DFT results

With LDA, we obtain for InSH (#6) (uniaxial ε_[001] = +2%, ε⊥ = 0) a harmonic average of the effective mass of holes over crystal directions of 2.375 m0.
Calculations on C₆H₈Br₂N₂Ni (#13) with HSE06 (remark: doubtful) yield a harmonic average of the effective mass of holes over crystal directions of 3.825 m0.
With PBEsol, we obtain for SiC (silicon carbide) (#156) (under biaxial strain of +2% in the (112̄0) plane) a harmonic average of the effective mass of holes over crystal directions of 0.598 m0, an energy relative to the unstrained structure of 13.91 meV per atom and a ⟨σ∥⟩ (tension positive) of 10.46 GPa. Experimentally, unstrained SiC (6H, P63mc) has a hole mass of 1 m_e.
With r2SCAN+rVV10, we obtain for ZnInI₃ (#12) a harmonic average of the effective mass of holes over crystal directions of 0.720 m0.